Q: What does r²SCAN give for PuH₂CP₂O₆ [C2/m, No. 12]?
A: The average on-site IFC (Pu) is 307 N/m, the average on-site IFC (H) is 217 N/m, the average on-site IFC (C) is 695 N/m, the average on-site IFC (P) is 910 N/m and the average on-site IFC (O) is 323 N/m.

Task: estimate the r²SCAN result for NaBa₄CuO₁₀C₂ [I-42m, No. 121].
Answer: average on-site IFC (Na) 88 N/m, average on-site IFC (Ba) 101 N/m, average on-site IFC (Cu) 420 N/m, average on-site IFC (C) 870 N/m and average on-site IFC (O) 281 N/m

Task: estimate the r²SCAN result for lithium chromium tin sulfide (LiCrSnS₄) [Imma, No. 74].
Answer: average on-site IFC (Li) 49 N/m, average on-site IFC (Cr) 188 N/m, average on-site IFC (Sn) 179 N/m and average on-site IFC (S) 133 N/m

Q: What does r²SCAN give for CaIrSn2 [Cmcm]?
A: The average on-site IFC (Ca) is 68 N/m, the average on-site IFC (Ir) is 145 N/m and the average on-site IFC (Sn) is 127 N/m.

Task: estimate the r²SCAN result for barium tantalum oxide (Ba₃Ta₄O₁₂) [Im-3m, No. 229].
Answer: average on-site IFC (Ba) 127 N/m, average on-site IFC (Ta) 398 N/m and average on-site IFC (O) 184 N/m

Task: estimate the r2SCAN+U result for Mg14CoFeO16 [P4/mmm].
Answer: average on-site IFC (Mg) 187 N/m, average on-site IFC (Co) 201 N/m, average on-site IFC (Fe) 195 N/m and average on-site IFC (O) 193 N/m

Q: What does r²SCAN give for KNaEuTaO5 [P4/nmm]?
A: The average on-site IFC (K) is 32 N/m, the average on-site IFC (Na) is 82 N/m, the average on-site IFC (Eu) is 192 N/m, the average on-site IFC (Ta) is 678 N/m and the average on-site IFC (O) is 201 N/m.

Q: What does r²SCAN give for gamma-copper monobromide?
A: The average on-site IFC (Cu) is 42 N/m and the average on-site IFC (Br) is 86 N/m.

Q: What does r²SCAN give for gold aluminum sulfide (AuAlS₂) [R-3m, No. 166]?
A: The average on-site IFC (Au) is 116 N/m, the average on-site IFC (Al) is 152 N/m and the average on-site IFC (S) is 191 N/m.

Q: What does r2SCAN+rVV10 give for rubidium lanthanum selenide (RbLaSe₄) [P4/nbm, No. 125]?
A: The average on-site IFC (Rb) is 30 N/m, the average on-site IFC (La) is 123 N/m and the average on-site IFC (Se) is 98 N/m.

Q: What does r²SCAN give for Ba₅B₃O₉F [Pnma, No. 62]?
A: The average on-site IFC (Ba) is 109 N/m, the average on-site IFC (B) is 601 N/m, the average on-site IFC (O) is 269 N/m and the average on-site IFC (F) is 47 N/m.

Q: What does r2SCAN+rVV10 give for zirconium(IV) selenide [R-3m, No. 166]?
A: The average on-site IFC (Zr) is 147 N/m and the average on-site IFC (Se) is 112 N/m.

Task: estimate the r2SCAN+rVV10 result for pilsenite (Bi₄Te₃).
Answer: average on-site IFC (Bi) 76 N/m and average on-site IFC (Te) 64 N/m

Task: estimate the r2SCAN+rVV10 result for diyttrium trichloride [C2/m, No. 12].
Answer: average on-site IFC (Y) 129 N/m and average on-site IFC (Cl) 75 N/m

Task: estimate the r²SCAN result for intermetallic HoTl [Pm-3m, No. 221].
Answer: average on-site IFC (Ho) 71 N/m and average on-site IFC (Tl) 59 N/m

Task: estimate the r²SCAN result for intermetallic Ni₈Ir [I4/mmm, No. 139].
Answer: average on-site IFC (Ni) 157 N/m and average on-site IFC (Ir) 245 N/m

Q: What does r²SCAN give for Cu2Sc2O5 [Pna21]?
A: The average on-site IFC (Cu) is 213 N/m, the average on-site IFC (Sc) is 218 N/m and the average on-site IFC (O) is 189 N/m.

Q: What does r²SCAN give for strontium copper platinum oxide (Sr₃CuPtO₆) [C2/c, No. 15]?
A: The average on-site IFC (Sr) is 123 N/m, the average on-site IFC (Cu) is 199 N/m, the average on-site IFC (Pt) is 681 N/m and the average on-site IFC (O) is 174 N/m.

Q: What does r2SCAN+U give for vanadium tungsten oxide (V₂WO₆) [P4₂/mnm, No. 136]?
A: The average on-site IFC (V) is 286 N/m, the average on-site IFC (W) is 482 N/m and the average on-site IFC (O) is 218 N/m.

Q: What does r²SCAN give for Ba2ZnGe2O7 [P-421m]?
A: The average on-site IFC (Ba) is 100 N/m, the average on-site IFC (Zn) is 177 N/m, the average on-site IFC (Ge) is 581 N/m and the average on-site IFC (O) is 226 N/m.

Task: estimate the r2SCAN+rVV10 result for ZnGeF₄ [P-1, No. 2].
Answer: average on-site IFC (Zn) 179 N/m, average on-site IFC (Ge) 206 N/m and average on-site IFC (F) 109 N/m

Q: What does r²SCAN give for AlCuSeS [Cc, No. 9]?
A: The average on-site IFC (Cu) is 62 N/m, the average on-site IFC (Al) is 184 N/m, the average on-site IFC (Se) is 156 N/m and the average on-site IFC (S) is 170 N/m.

Task: estimate the r²SCAN result for gadolinium bismuth oxide (Gd₃BiO₇) [Cmcm, No. 63].
Answer: average on-site IFC (Gd) 191 N/m, average on-site IFC (Bi) 500 N/m and average on-site IFC (O) 165 N/m

Task: estimate the r²SCAN result for PbLiP₃O₉ [P-1, No. 2].
Answer: average on-site IFC (Li) 49 N/m, average on-site IFC (Pb) 89 N/m, average on-site IFC (P) 1015 N/m and average on-site IFC (O) 376 N/m

Q: What does r²SCAN give for HfGa2 [I41/amd]?
A: The average on-site IFC (Hf) is 179 N/m and the average on-site IFC (Ga) is 109 N/m.

Task: estimate the r²SCAN result for lanthanum rhodium silicide (LaRhSi₂) [Cmcm, No. 63].
Answer: average on-site IFC (La) 113 N/m, average on-site IFC (Rh) 168 N/m and average on-site IFC (Si) 113 N/m

Q: What does r²SCAN give for barium copper oxide (Ba₄Cu₂O₇) [P2₁/c, No. 14]?
A: The average on-site IFC (Ba) is 111 N/m, the average on-site IFC (Cu) is 327 N/m and the average on-site IFC (O) is 130 N/m.

Q: What does r2SCAN+rVV10 give for Pb6LaO7Br [Cmcm]?
A: The average on-site IFC (Pb) is 155 N/m, the average on-site IFC (La) is 145 N/m, the average on-site IFC (O) is 129 N/m and the average on-site IFC (Br) is 27 N/m.

Q: What does r2SCAN+rVV10 give for Nb2TeS3 [Pm]?
A: The average on-site IFC (Nb) is 227 N/m, the average on-site IFC (Te) is 136 N/m and the average on-site IFC (S) is 151 N/m.

Task: estimate the r2SCAN+rVV10 result for silver chromium telluride (AgCr₂Te₄) [Fd-3m, No. 227].
Answer: average on-site IFC (Ag) 76 N/m, average on-site IFC (Cr) 131 N/m and average on-site IFC (Te) 110 N/m

Q: What does r2SCAN+rVV10 give for ordered Hg₀.₅Cd₀.₅Te [P-4m2, No. 115]?
A: The average on-site IFC (Hg) is 62 N/m, the average on-site IFC (Cd) is 76 N/m and the average on-site IFC (Te) is 104 N/m.

Q: What does r²SCAN give for sodium tungsten oxide (Na₆WO₆) [R-3, No. 148]?
A: The average on-site IFC (Na) is 77 N/m, the average on-site IFC (W) is 575 N/m and the average on-site IFC (O) is 187 N/m.